Calculated properties

Formula; Space group; Case; Theory; Remark; Result; experimental value
α-cristobalite SiO2(101) with 4.9 single silanols per nm²; -; etch step (*CH2)SiF2(CH3) + HCl(g) → *CH3 + SiClF2(CH3)(g) (HCl breaking the last Si-C back bond), 1.63 nm² cell; HSE06-D3(BJ)//r2SCAN+rVV10; -; lowest unoccupied level of the slab (after the step, with any gaseous product gone, relative to vacuum) -1.27 eV; -
gas-phase reaction CH3CH(CH3)NCCH2 → CH3CHCH2 + CH2CNH; -; -; ωB97M(2)//ωB97M-V; the same calculation in ωB97M-V missed its lab check on main-group barriers; activation enthalpy at 298 K (one step) 280.2 kJ/mol; -
amorphous InGaZnO4 cooled from the melt at 270 K/ps; -; Zn atom (bonded to 4 O at 1.87 to 2.10 Å), defect-free, quenched sample 3; r2SCAN with semicore states; "such values missed their lab check; a learned potential made the glass"; quadrupole coupling C_Q of ⁶⁷Zn 22.7 MHz; -
gas-phase reaction Al(CH3)3 + Si(O)(OSiH3)3 → Al(CH2)(CH3)2 + Si(OH)(OSiH3)3; -; "second reactant: a molecular model of a non-bridging oxygen, which is an Si-O radical; surface modeled: silica"; PBE0-D3(BJ)//ωB97X-D3(BJ); "not checked against measurements; the pair has a much lower bound form, so the molecule may stay on the site instead"; reaction enthalpy at 298 K -94.9 kJ/mol; -
hydroxylated wurtzite ZnO(10-10), with 3.0 terminal OH, 3.0 bridging OH and 3.0 H2O per nm²; -; "band of the Zn-O stretch of OH2 bonded to Zn (mixed with the skeletal bend at Zn bonded to four O; 4 modes per cell), 1.3 nm² cell"; rev-vdW-DF2; not checked against measurements; infrared intensity (per cell, field normal to the surface) 23 km/mol; -
a free-standing (100) film of 3 cation layers cut from anatase (I41/amd) TiO2; -; bare; LDA on r2SCAN+rVV10 geometries; "not checked against measurements; it may have no barrier to the lower form; only metastable"; "surface energy (mean of both faces) 0.99 J/m²; magnitude of the difference between its faces' vacuum levels 0.00 eV"; -
gas-phase atomization of TaCl to Ta + Cl; -; -; CCSD(T)//ωB97X-D3(BJ); "not checked against measurements; a ground state's spin is unsure; an atom's spin-orbit lowering may be too small"; bond dissociation energy at 0 K 4.29 eV; -
a single Cu adatom on Pd(110); -; -; r2SCAN+rVV10; "this method missed its lab check on metal adatoms; the slab's magnetism may be an artefact"; adsorption energy from the free atom (negative if bound) -4.012 eV; -
reaction Ir(acac)(CO)2* → Ir(acac)(CO)* + CO* on Si-terminated IrSi(011) (axes b < a < c) precovered with 6.4 Cl per nm²; -; 1.57 nm² cell, acac: acetylacetonate; RPBE//rev-vdW-DF2; "the surface itself rearranges; the layer rearranges into a higher form than its reference, and a lower one may exist; the reactant is unbound in this method, so this means little"; activation barrier from the adsorbed reactant 0.31 eV; -
the gas-phase dissociative electron attachment e⁻ + AlCl3(PH3) → AlCl3⁻ + PH3; -; -; CCSD(T)//ωB97X-D3(BJ); not checked against measurements; thermochemical threshold energy at 0 K -0.56 eV; -
gas-phase silylation reaction MoOCl4 + SiH4 → MoO(SiH3)Cl3 + HCl; -; -; PBE0-D3(BJ)//ωB97X-D3(BJ) (ωB97X-V for some structures); not checked against measurements; activation enthalpy at 298 K (from separated reactants, singlet path) 102.5 kJ/mol; -
CH2CHCHCH2(ads) on Ir(111); -; -; rev-vdW-DF2; this method missed its lab check on binding energies; "harmonic free energy of adsorption at 10 Pa (200 °C) -0.98 eV; harmonic free energy of adsorption at 10 Pa (300 °C) -0.68 eV; harmonic free energy of adsorption at 10 Pa (400 °C) -0.39 eV"; -
the Σ35 (513)[11-2] symmetric tilt grain boundary in bcc Mo; -; -; PBEsol + Landauer transport; the same calculation in r2SCAN missed its lab check; "specific resistance 0.841 fΩ m²; mean electron reflection probability 51.1 %; Landauer conductance per area 0.6068 ×10¹⁵ S/m²"; -
gas-phase reaction SiH4 → SiH2 + H2; -; -; r2SCAN-D4//PBE0-D3(BJ); -; reaction enthalpy at 298 K 255.1 kJ/mol; -
free pair of neutral sodium and molybdenum atoms; -; lowest electronic state found, relative to the separate atoms; scalar-relativistic r2SCAN; not checked against measurements; "interaction energy (0.5 Å apart) 935.5 eV; interaction energy (0.6 Å apart) 515.2 eV; interaction energy (0.7 Å apart) 300.4 eV; interaction energy (0.8 Å apart) 188.4 eV; interaction energy (0.9 Å apart) 125.2 eV; interaction energy (1 Å apart) 85.15 eV"; -
clean (110) surface of RuAl; -; "C atom (in CH3; bonded to 3 H, and to 2 Ru of the surface) of reacted AlMe2(OiPr) (split into C4H10AlO (on Al and Ru) and CH3 (on Ru)), coverage 1.00 per nm²"; RPBE ΔSCF on r2SCAN+rVV10 geometries; "its lab check passed, but had no case like this; other products may be lower"; core-level C 1s binding energy (from the Fermi level, calibrated to one measured line) 283.97 eV; -
amorphous Al2O3 with 7.2 OH per nm²; -; full inhibitor layer of chlorotrimethylsilane (bound by SiMe3Cl + H* → SiC3H9* + HCl), 1.11 nm² cell, 2.7 molecules per nm²; HSE06-D3(BJ)//r2SCAN+rVV10; "r2SCAN+rVV10 missed its lab check on layers' densities and losses; one patch of a glass that a learned potential made; the slab has a lower form"; "mean reaction energy per molecule -0.43 eV; reaction energy of putting back the most weakly held molecule -0.38 eV"; -
gas-phase dissociative ionization e⁻ + Sr(C5Me5) → Sr + C5Me5⁺ + 2 e⁻; -; -; ωB97M-V//ωB97X-D3(BJ); not checked against measurements; thermochemical threshold energy at 0 K 9.29 eV; -
V_O in amorphous In-Ga-Zn-O (In:Ga:Zn = 1:3:6 at. ratio); -; 154-atom sample no. 8; r2SCAN + transition-state theory; "a learned potential made the glass; not checked against measurements"; "log10 of the defect's diffusivity in cm²/s (charge +2, at 100 °C) -16.4; log10 of the defect's diffusivity in cm²/s (charge +2, at 200 °C) -13.4; log10 of the defect's diffusivity in cm²/s (charge +2, at 300 °C) -11.4; log10 of the defect's diffusivity in cm²/s (charge +2, at 400 °C) -9.9"; -
2D NbOCl2 (monolayer, NbOI2 prototype); -; at +2% strain along the halogen-bridged axis with the other axis held, relaxed from a polar start; PBEsol with spin-orbit coupling; not checked against measurements; "valence band maximum relative to the vacuum above (at X) -5.917 eV; conduction band minimum relative to the vacuum above (at Y) -5.175 eV"; -
gaseous C5F10O⁻; -; doublet, anion of: perfluoro(3-methyl-2-butanone); ωB97X-D3(BJ); -; "least positive Hirshfeld charge on one F atom -0.14 e; most positive Hirshfeld charge on one F atom -0.07 e; least positive Hirshfeld charge on one C atom -0.14 e; most positive Hirshfeld charge on one C atom 0.18 e; Hirshfeld charge on the O atom -0.38 e; lowest Hirshfeld spin population on one F atom 0.00"; -
the gas-phase dissociative electron attachment e⁻ + CrO2(OH) → CrO2 + OH⁻; -; -; CCSD(T)//ωB97X-D3(BJ); "not checked against measurements; some of this molecule's thresholds have a large triples correction; spin-contaminated"; thermochemical threshold energy at 0 K 2.44 eV; -
β-Ta2H; C222; -; RPBE//rev-vdW-DF2; not checked against measurements; formation energy -0.11 eV per atom; Ta2H (phase not stated): formation enthalpy -32.6 kJ/mol (single crystal, 298 K)
asymmetric 41.0° grain boundary (1 -11 7)/(3 -3 1) (Σ57) in L12 Al3Sc; -; -; LAK + Landauer transport; the same calculation in r2SCAN missed its lab check on pure metals' clean boundaries; "specific resistance 2.03 fΩ m²; mean electron reflection probability (incident from the (1 -11 7) grain) 53.7 %; mean electron reflection probability (incident from the (3 -3 1) grain) 53.1 %; Landauer conductance per area 0.2626 ×10¹⁵ S/m²"; -
bare monoclinic HfO2(-111); -; recoil ejection of O from the surface, kick along the outward normal to the O atom, which has 2 O-Hf bonds to the surface and is outermost, 1.31 nm² cell at 0 K, one trajectory after a recoil of 10.97 eV; r2SCAN molecular dynamics; -; "rise of the O (at 4.82 fs) 0.54 Å; rise of the O (at 10.41 fs) 1.07 Å; rise of the O (at 16.16 fs) 1.50 Å; rise of the O (at 24.59 fs) 2.03 Å; rise of the O (at 34.21 fs) 2.54 Å; rise of the O (at 44.91 fs) 3.04 Å"; -
gas-phase reaction ZnCl(OSiMe3) → ZnCl + OSiMe3; -; -; ωB97M(2)//PBE0-D3(BJ); not checked against measurements; bond dissociation enthalpy at 298 K 431.8 kJ/mol; -
substitutional lanthanum on an tungsten site in a-WN; -; mean over sites; r²SCAN; "not checked against measurements; a learned potential made the glass; only 2 sites gave a value; sites were chosen for an easy hop of the host's atom"; binding energy to a neighbouring W vacancy (positive if they attract) 0.25 eV; -
antimony-doped germanium (Fd-3m) with a substitutional dopant concentration of 3.4×10²⁰ cm⁻³ (0.781 at.%); -; periodic array of neutral dopants, at the undoped r2SCAN lattice, conduction band edge taken at L; r²SCAN; the same calculation in HSE06 missed its lab check; change from spin-orbit coupling in the optical effective mass (undoped host with as many electrons in rigid bands) 0.0 %; -
gaseous SiHMe(OEt); -; name: ethoxohydrido(methyl)silicon; binary-encounter-Bethe (BEB) theory on Hartree-Fock orbitals with an ωB97M-V threshold; not checked against measurements; "total electron-impact ionization cross section at 50 eV 12.4 Å²; total electron-impact ionization cross section at 70 eV 13.2 Å²; total electron-impact ionization cross section at 100 eV 12.8 Å²; total electron-impact ionization cross section at 200 eV 10.2 Å²; total electron-impact ionization cross section at 500 eV 5.96 Å²; total electron-impact ionization cross section at 1000 eV 3.61 Å²"; -
Ga(AsH3)⁺(g) → Ga(g) + AsH3⁺(g); -; -; ωB97M-V//ωB97X-D3(BJ); not checked against measurements; dissociation energy at 0 K 4.46 eV; -
body-centered cubic Nb; -; migration of the Mo_Nb–V_Nb pair, path: the lowest for long-range travel; r²SCAN; "a rival form or path lies close; an unconfirmed saddle; the same calculation in PBEsol missed its lab check"; "lowest principal value of the saddle's elastic dipole less the ground state's orientation average (positive if it expands the crystal) -5.2 eV; middle principal value of the saddle's elastic dipole less the ground state's orientation average (positive if it expands the crystal) 2.3 eV; highest principal value of the saddle's elastic dipole less the ground state's orientation average (positive if it expands the crystal) 2.3 eV"; -
parallel bilayer heterojunction with GaSe beneath HfSe2 sliding into the AbbA CaB state from the AbbA BcA state; -; sites lettered from the bottom, anions in capitals, strained to a common lattice; DFT-LDA; not checked against measurements; peak interlayer shear stress (out of AbbA BcA stacking) 425 MPa; -